When Y3Zr3Sb2As4 (P-1) is calculated with r2SCAN, the density of states within about 0.4 eV of the Fermi level is 0.423 states/eV per atom, the highest zone-centre vibration of the computed cell is 230.9 cm⁻¹ and the energy of mixing from YZrSb2 and YZrAs2 in the R-3m structure is 27.39 meV/atom. When Au3Sn6BiSb2 (C2/m) (+1.5% uniaxial strain along [001]) is calculated with HISS, the density of states within about 0.4 eV of the Fermi level is 0.378 states/eV per atom, the energy relative to the unstrained cell is 0.857 meV/atom and the uniaxial stress, positive in tension is 0.525 GPa. When Ti3Fe2Zn (P4/mmm) is calculated with BLYP, the density of states within about 0.4 eV of the Fermi level is 0.671 states/eV per atom. When Sc3SeS2 (Cmcm) is calculated with r2SCAN, the density of states within about 0.4 eV of the Fermi level is 0.606 states/eV per atom, the highest zone-centre vibration of the computed cell is 302.7 cm⁻¹ and the energy of mixing from ScS and ScSe in the P63/mmc structure is 10.31 meV/atom. We ran optPBE-vdW on HfTi2C3 (P-3m1) (at 10 GPa) and found that its density of states within about 0.4 eV of the Fermi level is 0.139 states/eV per atom. We ran r2SCAN+SOC on HfCu3S4 (P-43m) and found that its density of states within about 0.4 eV of the Fermi level is 0.729 states/eV per atom. We ran OFR2 on Ag4InBi3Sb4 (Pm) (remark: doubtful: it relaxed to a cell whose proportions differ from the given one's by over 8%) and found that its density of states within about 0.4 eV of the Fermi level is 0.397 states/eV per atom. When Cr8MgGa (P-1) is calculated with WC, the density of states within about 0.4 eV of the Fermi level is 0.818 states/eV per atom. When Co2NiCu3Sn6 (R-3) is calculated with LDA, the density of states within about 0.4 eV of the Fermi level is 0.588 states/eV per atom. When HfZrTiTe5S (P1) is calculated with LDA, the density of states within about 0.4 eV of the Fermi level is 0.432 states/eV per atom. We ran AM05 on WCrO4 (Immm) (remark: doubtful: the cell's symmetry or starting geometry may have kept it from a lower structure) and found that its density of states within about 0.4 eV of the Fermi level is 0.265 states/eV per atom. We ran SCAN on Hf2Si (I4/mcm) (remark: doubtful) and found that its density of states within about 0.4 eV of the Fermi level is 0.393 states/eV per atom.